Simulation summary

Crystal; Symmetry; Functional; Electron mass in the lightest direction [mₑ]; Density-of-states mass of the electrons [mₑ]; Electrons' distance to the next band at their edge [eV]; Electrons' least distance to the next band, among the states near their edge [eV]; Distance from the electrons' edge to the other spin's [eV]; Mean hole mass [mₑ]
K2LaTh5O11N; P21/m, no. 11; a calculation of effective masses (r2SCAN on HSE06's structure, without spin-orbit coupling); 0.62; 0.97; 0.27; 0.23; 0.00; 3.84